Task: estimate the ωB97X-D3(BJ) result for the post-reaction complex of the ligand exchange RuCl4 + Al(C2H5)3 → Ru(C2H5)Cl3 + Al(C2H5)2Cl in the gas phase (singlet state).
Answer: Hirshfeld partial charge summed over the first reactant's atoms -0.19 e

Q: What does ωB97M-V/SMD//B3LYP-D4 give for the wet-etch reaction in which liquid water breaks the Ge-Ge bond of germanium modeled as a Ge(GeH3)(OH)2-GeH3 cluster (associative pathway in pure water, 4 extra explicit H2O) (remark: this method missed its lab check)?
A: The electronic energy change on forming the reactant complex from the isolated reactants is -50.0 kJ/mol, the E_elec rel. to isolated reactants (TS1, Ge-O formation, 2 × H transfer) is 36.4 kJ/mol, the relative electronic energy of the first intermediate (adduct, separated reactants = 0) is 31.1 kJ/mol, the electronic energy change from the separated reactants to the second transition state, in which the Ge–Ge bond is cleaved is 78.1 kJ/mol, the electronic energy ΔE of intermediate 2 (after bond scission, with a new group bound to the centre) referenced to the free reactants is 68.7 kJ/mol and the E_elec(TS3, H transfer) − ΣE_elec(isolated reactants) is 76.3 kJ/mol.

Task: estimate the r2SCAN+rVV10 result for Y-alloyed AlN in the layered hexagonal phase (layers held flat, 16.7% Y on cation sites, ordered in full columns along c) (supercell of Al40Y8N48, σij = 0 for all components).
Answer: V per cation 21.96 Å³ and c/a ratio 1.316

Task: estimate the r2SCAN on HSE06 geometries result for Sc on Al's site next to interstitial H in wurtzite AlN (P63mc) (charge 0, spin 1/2, about Cs symmetry) (remark: this charge is never the stable one).
Answer: total spin population on the Al atoms 0.06 electrons, total spin population on the H atoms 0.51 electrons, total spin population on the N atoms 0.41 electrons and total spin population on the Sc atoms 0.02 electrons

Task: estimate the r2SCAN result for fcc Cu (perfect crystal) (stretched perpendicular to the (553) plane at 0 K, zero lateral and shear strain, smallest unit cell, which cannot slip, positive values tensile).
Answer: normal stress at 18% strain 23.1 GPa, normal stress at 21% strain 23.6 GPa, normal stress at 24% strain 23.6 GPa, normal stress at 24.75% strain 23.6 GPa, normal stress at 25.5% strain 23.5 GPa and normal stress at 27% strain 23.3 GPa

Task: estimate the PBEsol result for the band of the Al-O stretch of OH bonded to two Al and Hf (one mode per cell) at the reacting site before the step O-H* + O-Hf(OH)3* → (O)2Hf(OH)2* + H2O (earlier: HfCl4 binds at O-H and loses Cl as HCl, then H2O replaces the grafted group's Cl with OH, releasing HCl (three times)) on hydroxylated α-Al2O3(0001) surface with 15.3 bridging OH groups per nm² (supercell cross-section 1.4 nm²).
Answer: d_avg of the bonds involved in the stretching mode 1.855 angstrom

Task: estimate the HSE06 result for an O dangling bond (backed by one Si) with added F near the interface of SiO2 on Si(001) (model 2) (within non-crystalline SiO2, 3.8 Å from interface no. 2) (remark: one site in one model; its depth differs with its charge; the site was built around H, so may be tight; a lower structure may be missing; the passivant doesn't stay bonded at the defect; the defect moves or rebonds away from this site; not checked against measurements).
Answer: Eb (>0 bound) vs. interstitial F at 5.4 Å in a-SiO2, EF = E_VBM(Si) 0.23 eV, F binding energy, EF at the center of the Si band gap, reference interstitial F 5.4 Å into amorphous SiO2, positive when bound -0.33 eV and F binding energy (positive if bound) relative to interstitial F 5.4 Å into amorphous SiO2, Fermi level at the CBM of Si -0.90 eV

Q: What does HISS give for Al_In defect near the interface between amorphous Al2O3 and the amorphous In3GaZn2O8 beneath it (0.7 Å into the amorphous In3GaZn2O8 from interface 1, at a site bonded to 5 O, Fermi level at the VBM of amorphous In3GaZn2O8, against fcc Al and tetragonal In) (remark: one site in one model; a hybrid's energy for a metal is a doubtful reference; not checked against measurements)?
A: The formation energy, charge state 0 is -3.81 eV.

Q: What does BEEF-vdW on rev-vdW-DF2 geometries give for an ordered monolayer of the sulfonic acid C4H10O3S (R-SO3H → RSO3* + H*, R = butyl, H* on a surface anion) on bare tetragonal SrTiO3(001), TiO2-ended (remark: not checked against measurements; a small difference, which magnifies errors)?
A: The reaction energy per additional molecule as coverage goes from 2.20 to 3.30 nm⁻² (negative if favourable) is -2.6 eV and the reaction energy per additional molecule as coverage goes from 3.30 to 4.95 nm⁻² (negative if favourable) is -0.2 eV.

Task: estimate the HSE06 on r2SCAN geometries result for a Zn atom (bonded to 4 O at 1.92 to 2.22 Å) (the higher in coupling of 2 such) in a-GaZnO (Ga:Zn = 1:1) (no defects, quench #5) (remark: such values missed their lab check; a learned potential made the glass).
Answer: QCC C_Q for Zn-67 30.2 MHz

Task: estimate the r2SCAN on r2SCAN+rVV10 geometries result for a surface Hf atom (bonded to 6 O, and to Cl of the adsorbate; 1.1 Å below the adsorbate-free surface's top heavy atom; one of 2 alike) beside reacted AlCl3 (split into AlCl2 (on Hf and O) and Cl (on Hf)) on monoclinic HfO2(001) hydroxylated to 7.6 bridged OH groups/nm² (θ = 0.95 nm⁻²) (remark: other products may be lower).
Answer: Bader atomic charge q(Hf) in the electronic ground state 2.57 e, q_Bader(Hf) with the core hole (hole charge included) 2.71 e and range of initial-state Hf 4f7/2 core-level shifts among like atoms (max − min) 0.25 eV

Task: estimate the r2SCAN+rVV10 result for Ba,Ta-codoped polar orthorhombic Hf0.5Zr0.5O2 (Pca2₁) with 6.25% Ba and 12.5% Ta on the cation sites (zero stress, one Hf13Zr13Ta4Ba2O64 SQS supercell, coherent switching, oxygen moving across the cation planes, Pbcm pathway) (remark: not checked against measurements).
Answer: ΔEsw (switching barrier) 88.6 meV per formula unit, total energy change on polarization reversal with the dopant configuration frozen 2.2 meV per formula unit and c-axis spontaneous polarization, half the polarization change on switching 63.7 μC cm⁻²

Q: What does HSE06 give for an N vacancy close to the SiO2/GaN interface for the two polar orientations of GaN (5.9 Å into the GaN from interface 2, the N face, (000-1), of GaN against SiO2, at a site bonded to 4 Ga, Fermi level at the VBM of GaN, against N2 molecules) (remark: one site in one model; not checked against measurements)?
A: The formation energy, charge state +2 is 0.66 eV, the formation energy, charge state +1 is 1.12 eV, the formation energy, charge state 0 is 4.07 eV and the formation energy, charge state -1 is 7.09 eV.

Q: What does PW6B95-D3(BJ)//ωB97X-D3(BJ) give for the gas-phase protolysis Ti(CH3)2Cp2 + CH3OH → Ti(CH3O)(CH3)Cp2 + CH4 (remark: the same calculation in ωB97M-V missed its lab check on transition metals' reaction enthalpies)?
A: The ΔHr(T = 298 K) is -154.2 kJ/mol.

Task: estimate the r2SCAN+rVV10//rev-vdW-DF2 result for the reaction Ni(Me-amd)2* → Ni(Me-amd)* + Me-amd* on Al-terminated NiAl(100) (Me-amd: N,N'-dimethylacetamidinate) (remark: the same calculation in rev-vdW-DF2 missed its lab check).
Answer: Ea from the adsorbed reactant 0.27 eV and TS energy vs. gas-phase reactant -6.40 eV

Q: What does ωB97M-V//ωB97X-D3(BJ) give for gaseous InCl2(hfac) (name: dichloro(hexafluoroacetylacetonato)indium)?
A: The proportion of C 2p character in the extra electron's orbital in the optimised anion structure is 64 %, the proportion of O 2p character in the extra electron's orbital in the optimised anion structure is 27 %, the proportion of F 2p character in the extra electron's orbital in the optimised anion structure is 4 % and the root-mean-square radius of the excess electron's orbital at the optimized anion geometry is 1.9 angstrom.

Q: What does dielectric-dependent range-separated hybrid r2SCAN give for Al adsorbed on free-standing single-layer SnO (remark: the defect holds the carrier little better than the perfect sheet does; the same atoms are lower as another defect; such values missed their lab check)?
A: The (2+/+) level relative to the valence band maximum is 0.82 eV, the (2+/+) level's depth below the conduction band minimum is 4.80 eV and the ε(+2/+1) vs. vacuum is -6.23 eV.

Task: estimate the LAK ΔSCF on r2SCAN geometries result for the O atom (of those within 4 Å) whose 1s level changes most at an O vacancy (charge +2) in amorphous In-Ga-Zn oxide (In:Ga:Zn = 10:1:1) (remark: not checked against measurements; a learned potential made the glass; some sites aren't minima in HSE06; some sites include a lasting rearrangement of the glass).
Answer: O 1s XPS BE shift variability between sites (1 SD, n = 33) 0.42 eV

Task: estimate the PBEsol result for Co on the Si site at the Σ11 (113)[1-10] symmetric tilt grain boundary in fluorite NiSi2 (1 solute atom per 0.72 nm²) (remark: not checked against measurements; the cut leaves faces that lie above the crystal's plain ones).
Answer: Δ(2γ_int) per solute atom in the Rice-Wang model, solute at its most stable site on either fracture surface (negative = embrittling) 0.38 eV

Q: What does LAK on r2SCAN geometries give for a Ga atom (with a share of the trapped electrons; neighbours O at 1.84, 1.88 and 1.95 Å; nearest metal Ga at 2.42 Å; 2.97 Å from the defect) at interstitial H (charge -1; as a hydroxyl; nearest metals Ga at 2.4 Å, Ga at 2.5 Å, Ga at 2.8 Å, Ga at 3.0 Å and Ga at 3.0 Å) in amorphous Ga2O3 (remark: such values missed their lab check; a learned potential made the glass; metals trap two of the electrons; includes a lasting rearrangement of the glass)?
A: The quadrupole interaction constant C_Q of the ⁷¹Ga nucleus is -25.7 MHz and the EFG asymmetry parameter η is 0.63.

Task: estimate the PBEsol result for a (110) superlattice of rock-salt MgO and ZnO (1 and 1 cation planes in turn, stress-free, space group P4/mmm, pseudocubic axes a ≤ b, single domain at 0 K and fixed strain) (remark: not checked against measurements; r2SCAN+rVV10 misses the rise in permittivity seen in real (Be,Mg)O films).
Answer: dielectric constant κ normal to the layers, averaged over the field range ±1 MV/cm 16.6, induced polarization P_ind (1 MV/cm, E ⊥ layers) 1.38 μC cm⁻² and stored energy density U at 1 MV/cm along the stacking direction 0.69 J/cm³

Task: estimate the r2SCAN+rVV10//rev-vdW-DF2 result for the cleavage of SiH3CH3* into SiH2CH3* and H* on the (100) face of Co/Si-terminated CoSi predosed with 3.2 Me-amd per square nanometre (1.56 nm² cell, Me-amd: N,N'-dimethylacetamidinate) (remark: the same calculation in rev-vdW-DF2 missed its lab check on clean surfaces' barriers; the layer rearranges into a lower form than its reference; the layer has a lower arrangement that the search missed; the slab's lower magnetic state isn't used).
Answer: reverse activation barrier from the separately adsorbed products 0.81 eV

Task: estimate the r2SCAN+rVV10 result for SiH3(NiPr2) on the bare (10-10) surface of wurtzite ZnO (molecular adsorption, coverage 0.75 nm⁻²) (remark: at best metastable, as a reacted form is lower in r2SCAN+rVV10).
Answer: q_ads (Bader, net) 0.14 e and VL shift upon adsorption -1.00 eV

Task: estimate the rev-vdW-DF2//r2SCAN+rVV10 result for the reaction O-Zr(NEtMe)3* + H2O → O-Zr(NEtMe)2(OH)* + HNEtMe (co-reactant's ligand exchange; following O-H* + Zr(NEtMe)4 → O-Zr(NEtMe)3* + HNEtMe; the grafted Zr is bonded to one O and one OH of the surface) on OH-terminated amorphous Ta2O5 (4.7 OH/nm²) (periodic surface cell, 1.27 nm²) (remark: not checked against measurements; one patch of a glass that a learned potential made; other bonds change too).
Answer: reaction energy with both reactants and products at infinite separation -0.22 eV, product-complex energy relative to the separated reactants (products adsorbed, not yet desorbed) -1.11 eV and energy of desorption of the gaseous product 0.90 eV

Q: What does RPBE + harmonic transition-state theory on rescaled r2SCAN geometries and vibrations give for O migration by the interstitial mechanism in Nb2N (P-31m) (in the fastest direction, within the (001) plane, under 1 bar of O2, as if the solution stayed dilute and no compound formed) (remark: not checked against measurements; beyond the dilute limit, so only a formal value)?
A: The log10 permeability in atoms/(m·s) at 100 °C is 21.2, the log10 permeability in atoms/(m·s) at 400 °C is 19.5 and the log10 permeability in atoms/(m·s) at 800 °C is 18.8.

Task: estimate the PBEsol result for a 6-atom Fe cluster on Rh(111) (lowest flat-lying form).
Answer: shortest Fe-Fe internuclear distance in the cluster 2.44 angstrom, d_min(Rh_surf) 2.39 angstrom, net Bader charge of the cluster 1.72 e, net spin magnetisation of the cluster by Hirshfeld partitioning 18.6 Bohr magnetons and metal–support adhesion energy of the whole cluster, with the free cluster held in its adsorbed shape (positive if bound) 16.73 eV

Q: What does LAK ΔSCF on r2SCAN geometries give for a Hf atom (bonded to 1 N at 2.04 Å and 5 O at 2.06 to 2.39 Å; bonded to the added N; 2.8 Å into the amorphous HfO2 from the electrode's outer plane) at N on O's site (1.6 Å into the amorphous HfO2 from the electrode's outer plane) in a stack of Ti3AlC(001)/amorphous HfO2/Ti3AlC(001) (remark: atoms' shifts narrowly missed their lab check; one small model of the interface; the stack's own moments are left out; the oxide's binding energies are probably too high)?
A: The Hf 4f BE shift vs. HfF4(g) (solid from EF, gas from E_vac) is -8.53 eV.

Task: estimate the r2SCAN+rVV10 result for the TiN/o-Hf0.5Zr0.5O2/TiN stack in short circuit ((001)-oriented Pca2_1 film, Ti-terminated (111) electrodes) (8 cation planes thick, ordered alloy, rock-salt TiN strained to fit the film, abrupt single-domain model, polarization counted from cubic fluorite, with Pt in place of the metal of the electrode's first plane at its top interface, polarized away from the top interface, at the interface that the polarization points away from) (remark: not checked against measurements; an electrode reconstructed; the film became distorted at an interface; the film reconstructed here).
Answer: number of contacts from film O to electrode Pt, normalized by interface area 7.6 per nm², length of the shortest contact between oxygen in the film and platinum in the electrode 2.00 angstrom, average O(film)–Pt(electrode) contact distance 2.02 angstrom, number of contacts from film Hf to electrode Pt, normalized by interface area 11.4 per nm², length of the shortest contact between hafnium in the film and platinum in the electrode 2.74 angstrom and average Hf(film)–Pt(electrode) contact distance 3.46 angstrom

Q: What does LAK on r2SCAN geometries give for an O atom (of a hydroxyl; neighbours In at 2.17 Å (which has 6 O), In at 2.29 Å (5 O), In at 2.38 Å (6 O); H at 0.985 Å; 0.98 Å from the defect) at interstitial H (charge -1; as a hydroxyl; nearest metals In at 2.4 Å, Ga at 2.4 Å, In at 2.6 Å, In at 2.6 Å and In at 3.1 Å) in a-InGaO (In:Ga = 2:1) (remark: such values missed their lab check; a learned potential made the glass; metals trap two of the electrons, and in HSE06 such forms are almost never as stable as charge +1; includes a lasting rearrangement of the glass)?
A: The nuclear quadrupole coupling constant C_Q of ¹⁷O is -4.78 MHz and the EFG asymmetry parameter η is 0.53.

Q: What does HSE06 on r2SCAN geometries give for interstitial C at the core of the 90° Shockley partial dislocation with Si core atoms in silicon carbide (SiC) (F-43m, no. 216) (Burgers vector 1/6⟨112⟩, line along ⟨110⟩, glide plane (111), core structure: glide set, with the double-period reconstruction, one defect per 12.3 Å of line) (remark: the same calculation in r2SCAN missed its lab check in Si)?
A: The defect–dislocation binding energy at EF = EV + 0.64 eV, positive for attraction is 3.73 eV and the defect–dislocation binding energy at EF = EV + 2.23 eV, positive for attraction is 4.40 eV.

Q: What does r2SCAN give for an In atom (bonded to 4 O; to 5 O without the defect; 2.41 Å from the defect) at an O vacancy with one H 2.0 Å away (charge -1; as H on metal; the missing O was bonded to 3 In and 1 Ga; the metals nearest to the vacant site are Ga at 1.8 Å, In at 1.8 Å, In at 2.2 Å, In at 2.4 Å and Ga at 3.8 Å) in amorphous In-Ga-Zn oxide (In:Ga:Zn = 3:2:1) (remark: such values missed their lab check, which had only other elements; a learned potential made the glass; it may ionize in a larger cell; metals trap two of the electrons, and in HSE06 such forms are almost never as stable as charge +1)?
A: The ¹¹⁵In quadrupole coupling C_Q (eQV_zz/h) is 186 MHz and the EFG asymmetry parameter η is 0.61.

Q: What does harmonic transition-state theory on RPBE//rev-vdW-DF2 give for Zn(C2H5)–acac bond cleavage in Zn(C2H5)(acac)*, leaving Zn(C2H5)* and acac*, on Pt(111) (acac: acetylacetonate)?
A: The log10 kb (s⁻¹ per site, unit coverages) at 300 °C is 12.6 and the log10 of the reactive uptake coefficient per gas-surface collision at T = 300 °C is -7.3.